We ran TASK on Si_Hf near the a-HfO₂/a-In₃GaZn₂O₈ interface (2.5 Å into the amorphous HfO2 from interface 1, at a site bonded to 8 O) (remark: one site in one model; one charge is only metastable; the glass itself may hold the carrier; not converged with the cell's size; the same calculation in HSE06 missed its lab check) and found that its (+1/0) charge transition level above the a-In₃GaZn₂O₈ VBM is -0.19 eV.